Q: What does SCAN give for CuIn4Rh3 [P4/mmm]?
A: The density of states within about 0.2 eV of the Fermi energy is 0.373 states/eV per atom.

Task: estimate the HSE06 result for NiPtCu8 [P4/m] (+0.8% biaxial strain in the (001) plane).
Answer: cell volume per atom 12.2 Å3/atom

Task: estimate the r2SCAN+SOC result for Sc2PdAu3 [P4mm].
Answer: theoretical E_gap 0.00 eV

Q: What does HSE06 give for Ba2Ti3O8 [C2/m]?
A: The theoretical E_gap is 4.36 eV.